DFT results

cubic BAs [F-43m]
functional: revPBE
remark: doubtful: it includes the strain energy of another functional's geometry
formation energy per atom: -0.03 eV per atom

InAl2ScO6 [R3]
functional: r2SCAN
formation energy per atom: -3.07 eV per atom

Pb4SSe2Te [Pm]
functional: AM05
remark: doubtful: it includes the strain energy of another functional's geometry
formation energy per atom: -0.38 eV per atom

LiBiSe2 [P4mm]
functional: r2SCAN
remark: doubtful: it includes the strain energy of another functional's geometry
formation energy per atom: -0.75 eV per atom

MoNbS4 [Cm]
functional: rVV10
formation energy per atom: -1.06 eV per atom

CaBPF10 [P-62m]
functional: PET-MAD-S 1.6 (machine-learned potential)
formation energy per atom: -3.28 eV per atom

VMgAs [Fmm2]
functional: PBE
remark: doubtful: it includes the strain energy of another functional's geometry
formation energy per atom: -0.12 eV per atom

Y6InAlN8 [C2/m]
functional: PBE
remark: doubtful: it includes the strain energy of another functional's geometry
formation energy per atom: -1.32 eV per atom

ordered Sc0.5In0.5N [P3m1]
functional: PBEsol
formation energy per atom: -0.87 eV per atom

Hf2SnPbO6 [P4/mmm]
functional: SevenNet-l3i5 (machine-learned potential)
formation energy per atom: -2.49 eV per atom

Fe7IrO12 [C2/m]
functional: PBE+U
formation energy per atom: -1.37 eV per atom

Al2GaScN4 [P2/m]
functional: PET-MAD-S 1.6 (machine-learned potential)
formation energy per atom: -1.31 eV per atom

Zr2SrSnO6 [Amm2]
functional: MACE-MPA-0 (machine-learned potential)
formation energy per atom: -2.96 eV per atom

FeNbSb [F-43m]
functional: r2SCAN+rVV10
formation energy per atom: -0.27 eV per atom

3C-GeC
functional: r2SCAN
formation energy per atom: 0.31 eV per atom

ordered ZrSe0.5Te1.5 [P3m1]
functional: LDA
remark: doubtful: it includes the strain energy of another functional's geometry
formation energy per atom: -0.88 eV per atom